First-principles data

PBEsol gives Sr2Zr3N5 in P21/m, no. 11 a volume of 13.7 Å³/atom.